First-principles data

BaNiZnAl2 [I4mm] | HSE | near-Fermi-level density of states (DOS, window half-width ≈ 0.2 eV): 0.563 states/eV per atom | isotropic shear modulus μ (Hill approximation): 17.61 GPa | VRH-averaged elastic modulus E: 45.88 GPa | C11: 74.13 GPa | C12: 27.17 GPa | C13: 28.57 GPa
Zr3Pb [P63/mmc] | r²SCAN+rVV10 | near-Fermi-level density of states (DOS, window half-width ≈ 0.2 eV): 0.816 states/eV per atom